First-principles data

At the PBEsol ΔSCF on r²SCAN+rVV10 geometries level, a surface Rh atom (bonded to H and 9 Rh; level with the adsorbate-free surface's top heavy atom) beside the adsorbed product of the step Pt(MeCp)Me3 → Pt(MeCp)Me2* + Me* on bare Rh(111) (coverage 1.01 per nm²) (remark: its lab check passed, but had no case like this; the product may have lower forms) shows a core-level Rh 3d5/2 binding energy (from the Fermi level, calibrated to one measured line) of 306.82 eV and a core-level Rh 3d5/2 binding-energy shift (relative to the substrate's own line) of -0.39 eV.